Task: estimate the PBEsol result for Ni4CaS4O4 (space group C2/m) (remark: doubtful: the cell and its end members may not have kept one structure).
Answer: formation energy referenced to the R-3m phases of CaNi4O8 and CaNi4S8 56.93 meV atom⁻¹